Computed values

Formula	Case	Method	Remark	Minimum energy thermochemically required for the reaction at 0 K [eV]
reaction AuCl(PF₃)(g) + e⁻ → AuCl(g) + PF₃⁻(g)	-	B2GP-PLYP-D3(BJ)//ωB97X-D3(BJ)	not checked against measurements	2.81
gas-phase dissociative electron attachment e⁻ + Ta(OEt)4 → Ta(OEt)3⁻ + OEt	-	PBE0-D3(BJ)//ωB97X-D3(BJ)	not checked against measurements; a structure keeps a stray imaginary mode	4.11
electron-impact ion-pair formation of S⁺ and F⁻ from gas-phase SF	-	ωB97M-V//ωB97X-D3(BJ)	not checked against measurements	10.79
gas-phase ion-pair formation e⁻ + PHMe2 → PMe2⁺ + H⁻ + e⁻	-	ωB97M-V//ωB97X-D3(BJ)	not checked against measurements	10.39
gas-phase dissociative ionization e⁻ + CF3C≡CH → CF2CCH + F⁺ + 2 e⁻	parent molecule: 3,3,3-trifluoropropyne	CCSD(T)//ωB97X-D3(BJ)	-	22.37
the gas-phase dissociative electron attachment e⁻ + ZnH(iPr) → ZnH + iPr⁻	-	r²SCAN-D4//ωB97X-D3(BJ)	not checked against measurements	2.81
Cl⁻ formation from gaseous PO₂Cl by electron-induced ion-pair dissociation, leaving PO₂⁺	-	CCSD(T)//ωB97X-D3(BJ)	not checked against measurements	10.60
gas-phase dissociative ionization e⁻ + AlMe(NEtMe) → Al(NEtMe) + CH3⁺ + 2 e⁻	-	PBE0-D3(BJ)//ωB97X-D3(BJ)	not checked against measurements	11.72